[r²SCAN+rVV10 with HSE06 band edges] 2H-MoS2 (P63/mmc), interstitial As atom (As_{i}) (remark: a lower state may be missing; such peaks were too low in GaN): luminescence band maximum for radiative capture of a hole by the defect with charge 0 = 0.74 eV
[r²SCAN+rVV10] amorphous SiC:H with a hydrogen content of 42 at.% (simulation cell Si40C44H60), one Xe atom, at one cell's lowest site, centred 2.22 Å from the nearest atom of the undisturbed glass, closest contact Xe to H 2.44 Å, at rest (remark: the glass is a bond-switching model): Bader topological charge of Xe = 0.05 e, maximum atomic displacement of the glass = 0.35 Å, E_strain (glass) = 0.23 eV
[DFT (PBEsol)] diffusion of the interstitial H along the Σ7 (321)[-111] symmetric tilt grain boundary in diamond-cubic Si, charge -1 (remark: not checked against measurements; no finite-size charge correction): diffusion barrier along [-111] = 0.77 eV, diffusion barrier along [1-45] = 0.77 eV, lowest activation energy for migration along the boundary minus that in the bulk = 0.42 eV
[PBEsol on r²SCAN+rVV10 geometries] w-Al0.667Sc0.167Y0.167N with a 180° domain wall on (11-20), the armchair inversion boundary, one random arrangement of 240 sites (remark: not checked against measurements): γDW = 180 mJ/m², average activation energy per unit wall area for moving a flat domain wall by one step = 124 mJ/m²
[a collision-limit estimate on r²SCAN-D4//PBE0-D3(BJ)] the gas-phase reaction [AlHCl2]2 → 2 AlHCl2 (remark: not checked against measurements): upper limit of log10 k∞ (k∞ in s⁻¹) at 200 °C = 4.6, upper limit of log10 k∞ (k∞ in s⁻¹) at 300 °C = 7.0, upper limit of log10 k∞ (k∞ in s⁻¹) at 400 °C = 8.7
[CCSD(T)//ωB97X-D3(BJ)] gas-phase dissociative ionization e⁻ + 4-FC6H4NH2 → C6H5FN (SMILES [NH]c1ccc(F)cc1) + H⁺ + 2 e⁻, parent molecule: 4-fluoroaniline: thermochemical threshold Eth(0 K) = 17.44 eV
[ωB97M-V//ωB97X-D3(BJ)] gas-phase dissociative ionization e⁻ + TiCl(OMe)2 → TiCl(OMe) + OCH3⁺ (rearranged) + 2 e⁻ (remark: not checked against measurements): thermochemical threshold Eth(0 K) = 11.67 eV
[r²SCAN on r²SCAN+rVV10 geometries] 4H-SiC(0001) surface functionalized with one OH at each top-layer Si site, surface O atom (bonded to H and Si, and to Mo of the adsorbate; donating an H bond to O; level with the adsorbate-free surface's top heavy atom; one of 2 alike) beside the adsorbed product of the step O-H* + MoO2Cl2 → O-MoO2Cl* + HCl, coverage 1.02 per nm² (remark: an idealized termination; the product may have lower forms): Bader effective charge of oxygen in the ground state = -1.48 e, Bader atomic charge q(O) in the core-hole final state, hole charge counted = -0.92 e, spread of the O 1s initial-state shifts across like atoms (highest minus lowest) = 0.06 eV